DFT results

According to PBEsol on r²SCAN+rVV10 geometries, a free-standing (100) film of 8 cation layers cut from rock salt (Fm-3m) MgO (2×2 cell, with 1 H2O taken up on each face per 35 Å² cell) (remark: not checked against measurements) has an energy relative to the bulk rock salt (Fm-3m) phase and free H2O at 0 K of 100.2 meV per cation.